First-principles data

RPBE at r²SCAN's lattice predicts that a fluorine-on-oxygen substitution complexed with a nitrogen-on-oxygen substitution (F_O–N_O) in anatase TiO2 (charge 0, Cs symmetry) has a mean separation of the defect's nitrogen atom from 3 neighbouring titanium atoms of 1.902 Å and a mean separation of the defect's fluorine atom from 2 neighbouring titanium atoms of 2.055 Å.